Calculated properties

* PbZrO$_{3}$ in its perovskite form, stress-free, space group R3c, pseudocubic axes a ≤ b ≤ c: r2SCAN+rVV10 (remark: not checked against measurements) polar displacement parallel to a averaged over zirconium sites 0.127 Å, mean Zr polar displacement along the b axis 0.127 Å, mean polar off-centring of zirconium along the c axis 0.127 Å
* Ruddlesden-Popper phase Sr$_{3}$Zr$_{2}$O$_{7}$, (001) film at +2% biaxial strain, space group Cmc21, the ideal Ruddlesden-Popper cell's axes a ≤ b: DFT (LDA) (remark: not checked against measurements) polar displacement parallel to a averaged over zirconium sites 0.034 Å, mean Zr polar displacement along the b axis 0.034 Å, mean polar off-centring of zirconium along the c axis 0.000 Å, ionic polarization calculated from formal charges 9.3 μC/cm2
* perovskite CaZrO3, (001) film at +3% biaxial strain, space group Cc, pseudocubic axes a ≤ b: r2SCAN+rVV10 (remark: not checked against measurements) polar displacement parallel to a averaged over zirconium sites 0.138 Å, mean Zr polar displacement along the b axis 0.138 Å, mean polar off-centring of zirconium along the c axis 0.093 Å, ionic polarization calculated from formal charges 46.8 μC/cm2
* Ba-doped SrZrO$_{3}$ perovskite (4 Ba replacing Sr per 8 f.u.), one quasi-random cell, stress-free, space group Pmm2, pseudocubic axes a ≤ b ≤ c: DFT-PBEsol (remark: not checked against measurements; includes local shifts around the defects) polar displacement parallel to a averaged over zirconium sites 0.000 Å, mean Zr polar displacement along the b axis 0.000 Å, mean polar off-centring of zirconium along the c axis 0.001 Å, ionic polarization calculated from formal charges 0.2 μC/cm2
* Ruddlesden-Popper phase Ca$_{3}$Zr$_{2}$O$_{7}$, (001) film at -2% biaxial strain, space group Cmc21, the ideal Ruddlesden-Popper cell's axes a ≤ b: DFT-PBEsol (remark: not checked against measurements) polar displacement parallel to a averaged over zirconium sites 0.034 Å, mean Zr polar displacement along the b axis 0.034 Å, mean polar off-centring of zirconium along the c axis 0.000 Å, ionic polarization calculated from formal charges 12.9 μC/cm2